{"compound": "Mo(110) with half a monolayer of O adsorbed at three-fold hollows in a (2×1) pattern", "system": "surface Mo atom (bonded to O and 10 Mo, and to O of the adsorbate; 1.0 Å below the adsorbate-free surface's top heavy atom) beside intact adsorbed AlMe2(OiPr), surface concentration Γ = 0.89 nm⁻²", "method": "RPBE ΔSCF on r²SCAN+rVV10 geometries", "remark": "its lab check passed, but had no case like this; at best metastable, as a reacted form is lower", "core-level Mo 3d5/2 binding energy (from the Fermi level, calibrated to one measured line) [eV]": 228.17, "core-level Mo 3d5/2 binding-energy shift (relative to the substrate's own line) [eV]": 0.28}
{"compound": "a-InGaZnO (In:Ga:Zn = 1:3:2)", "system": "O atom (neighbours Ga at 1.81 Å (which has 4 O), Zn at 1.99 Å (5 O), Zn at 2.03 Å (4 O)), defect-free cell from quench 1, reconstructed into a lower-energy geometry, 1 eV spectral smearing, energy scale anchored to the experimental peak of ZnO", "method": "r²SCAN with half a core hole", "remark": "such values missed their lab check; a learned potential made the glass", "onset of the O K-edge absorption (where the cross-section reaches 0.25 Mb) [eV]": 531.48, "centroid of the O K-edge absorption (over 528 to 548 eV) [eV]": 538.92, "peak energy of the O K-edge absorption (1st of 2 peaks) [eV]": 534.8, "peak energy of the O K-edge absorption (2nd of 2 peaks) [eV]": 540.7}